Within MS1, a (001)-oriented film of Cr2W (~13 Å thick, outermost Cr replaced by Mn) is found to have a D(E) averaged from about 0.2 eV below to about 0.2 eV above EF of 0.666 states/eV per atom.
a (110)-oriented tetragonal CoCrV4 surface [P4/mmm] (4.1 Å slab) was studied in r²SCAN+rVV10, where its D(E) averaged from about 0.2 eV below to about 0.2 eV above EF equals 1.645 states/eV per atom.
a (101)-oriented tetragonal Ta3B2 surface [P4/mbm] (5.8 Å slab) was studied in HSE06, where its D(E) averaged from about 0.2 eV below to about 0.2 eV above EF equals 0.361 states/eV per atom.
a (11-20)-oriented rhombohedral Pd2PtTe6 surface [R-3] (10.5 Å slab) was studied in r2SCAN, where its D(E) averaged from about 0.2 eV below to about 0.2 eV above EF equals 0.424 states/eV per atom.
Within PBEsol, monoclinic Cr2CoTe4 [C2/m] is found to have a D(E) averaged from about 0.2 eV below to about 0.2 eV above EF of 0.446 states/eV per atom, a spin polarization near the Fermi level of 24.95 % and a maximum local spin moment of 3.010 μ_B.
Within r2SCAN, a (010)-oriented film of In3Rh2Ir (film thickness ~13 Å, {110}-oriented with respect to the parent cubic axes, Tl in place of the outermost In) is found to have a D(E) averaged from about 0.2 eV below to about 0.2 eV above EF of 0.477 states/eV per atom.
a (110)-oriented cubic CoMoTiHf surface [F-43m] (6.6 Å slab) was studied in PBEsol, where its D(E) averaged from about 0.2 eV below to about 0.2 eV above EF equals 1.313 states/eV per atom.
a (11-20)-oriented rhombohedral Sr2P surface [R-3m] (11.1 Å slab) was studied in vdW-DF3-opt1, where its D(E) averaged from about 0.2 eV below to about 0.2 eV above EF equals 0.410 states/eV per atom.
Within PBEsol, the (100) surface of Ir2Si [Pnma] (13.1 Å film) is found to have a D(E) averaged from about 0.2 eV below to about 0.2 eV above EF of 0.633 states/eV per atom.
a (001)-oriented tetragonal CuAg surface [P4/nmm] (14.0 Å slab) was studied in HISS, where its D(E) averaged from about 0.2 eV below to about 0.2 eV above EF equals 0.223 states/eV per atom.
a (100)-oriented tetragonal CuNi2Zr surface [I4/mmm] (7.6 Å slab) was studied in HSE03+SOC, where its D(E) averaged from about 0.2 eV below to about 0.2 eV above EF equals 0.724 states/eV per atom.
Within LDA, a (110)-oriented tetragonal Zn2NiSc3 surface [P4/mmm] (4.6 Å slab) is found to have a D(E) averaged from about 0.2 eV below to about 0.2 eV above EF of 1.344 states/eV per atom.
a (110)-oriented cubic TaCs2Br6 surface [Fm-3m] (11.3 Å slab) was studied in PBEsol, where its D(E) averaged from about 0.2 eV below to about 0.2 eV above EF equals 1.151 states/eV per atom.
Within rev-vdW-DF2, a (110) film of Ba2Pt3 (about 7 Å thick, with Pd for the outermost Pt) is found to have a D(E) averaged from about 0.2 eV below to about 0.2 eV above EF of 0.457 states/eV per atom.
The (110) surface of MgSc2Ni [P4/mmm] (4.5 Å film) was studied in HSE12s, where its D(E) averaged from about 0.2 eV below to about 0.2 eV above EF equals 0.849 states/eV per atom.
A (110)-oriented film of AlCuPt (~8 Å thick, outermost Cu replaced by Ag) was studied in PBEsol, where its D(E) averaged from about 0.2 eV below to about 0.2 eV above EF equals 0.401 states/eV per atom.
Within HSE12s, a (0001)-oriented rhombohedral Ni3Cu2Ge2 surface [R-3m] (12.3 Å slab) is found to have a D(E) averaged from about 0.2 eV below to about 0.2 eV above EF of 0.301 states/eV per atom.
Within PBEsol, the (110) surface of PdAl [P213] (6.9 Å film) is found to have a D(E) averaged from about 0.2 eV below to about 0.2 eV above EF of 0.444 states/eV per atom.
a (11-20)-oriented trigonal Ga2Pt2Rh surface [P-3m1] (8.2 Å slab) was studied in LDA, where its D(E) averaged from about 0.2 eV below to about 0.2 eV above EF equals 0.517 states/eV per atom.
Within HSE12s, the (001) surface of cubic nickel diantimonide (NiSb2) [Pa-3] (9.3 Å slab) is found to have a D(E) averaged from about 0.2 eV below to about 0.2 eV above EF of 0.271 states/eV per atom.
Within rMGGAC, a (0001)-oriented hexagonal Bi3Au2 surface [P6_3/mmc] (6.7 Å slab) (remark: doubtful) is found to have a D(E) averaged from about 0.2 eV below to about 0.2 eV above EF of 0.798 states/eV per atom.
Within HSE06, a (10-10)-oriented film of Cu2LaMg (~8 Å thick, outermost Cu replaced by Co) is found to have a D(E) averaged from about 0.2 eV below to about 0.2 eV above EF of 0.462 states/eV per atom, a spin polarization near the Fermi level of -2.74 % and a maximum local spin moment of 1.745 μ_B.
a (10-10)-oriented trigonal Sn2TaTi3 surface [P-3m1] (12.1 Å slab) was studied in PBEsol, where its D(E) averaged from about 0.2 eV below to about 0.2 eV above EF equals 0.956 states/eV per atom.
Within r2SCAN, a (100)-oriented monoclinic Ni4Pd surface [C2/m] (10.8 Å slab) is found to have a D(E) averaged from about 0.2 eV below to about 0.2 eV above EF of 1.030 states/eV per atom, a spin polarization near the Fermi level of -74.24 % and a maximum local spin moment of 0.878 μ_B.
A (100)-oriented film of Ni2Hf2Mg (slab thickness of about 7 Å, indexed in the ordered cell, Hf atoms nearest the surface replaced with Ti) was studied in r2SCAN, where its D(E) averaged from about 0.2 eV below to about 0.2 eV above EF equals 0.740 states/eV per atom, its spin polarization near the Fermi level equals 35.23 % and its maximum local spin moment equals 0.635 μ_B.
a (001)-oriented tetragonal Pb2Lu surface [I4/mmm] (11.0 Å slab) was studied in PBEsol (remark: doubtful), where its D(E) averaged from about 0.2 eV below to about 0.2 eV above EF equals 0.759 states/eV per atom.
The (101) surface of Au5Ag4Ge [P4/mmm] (5.7 Å film) was studied in r²SCAN+SOC, where its D(E) averaged from about 0.2 eV below to about 0.2 eV above EF equals 0.265 states/eV per atom.
a (001)-oriented monoclinic Zn3NiY surface [P2_1/m] (13.0 Å slab) was studied in PBEsol, where its D(E) averaged from about 0.2 eV below to about 0.2 eV above EF equals 0.655 states/eV per atom.
Within PBEsol, monoclinic Au9Ti [C2/m] is found to have a D(E) averaged from about 0.2 eV below to about 0.2 eV above EF of 0.448 states/eV per atom, a modulus of rigidity (Hill average) of 35.94 GPa, a Young's modulus (Voigt–Reuss–Hill average) of 100.9 GPa, a νH of 0.404, an isotropic aggregate VP of 3.521 km s⁻¹ and an isotropic aggregate VS of 1.414 km s⁻¹.
Within OFR2, trigonal MoTi2CrN4 [P3m1] (remark: doubtful: the average over energy may be far from the value at the Fermi level itself, and can even change the other way) is found to have a D(E) averaged from about 0.2 eV below to about 0.2 eV above EF of 0.636 states/eV per atom.
Within SOGGA, a (100)-oriented tetragonal MoTi2Ge2 surface [P4/mbm] (13.2 Å slab) is found to have a D(E) averaged from about 0.2 eV below to about 0.2 eV above EF of 0.724 states/eV per atom.
Within HSE06, a (110)-oriented tetragonal RuV8 surface [I4/mmm] (18.8 Å slab) is found to have a D(E) averaged from about 0.2 eV below to about 0.2 eV above EF of 0.871 states/eV per atom.